Simulation summary

W2TaMo in Ama2 by DFT-r2SCAN => average distance between Ta and its 12 nearest neighbours 2.856 Å
S-phase Al<sub>2</sub>CuMg (001), 14.2 Å thick film by DFT-r2SCAN => work function 4.3 eV
BeS<sub>3</sub>Zn<sub>2</sub> (11-20) in No. 156, 7.3 Å thick film by DFT (LDA) => calculated VBM–CBM gap 2.8 eV
BiSbAs2O10 in P-1 by MACE-MPA-0 (machine-learned potential) => formation energy -1.2 eV/atom